| Crystal | Space group | Theory | Remark | Excess enthalpy over a mechanical mixture of Fm-3m LaPo and Fm-3m YPo [meV/atom] |
|---|---|---|---|---|
| La3Po4Y | Pm-3m | PET-MAD-S 1.6 (machine-learned potential) | doubtful: the cell and its end members may not have kept one structure | 8.801 |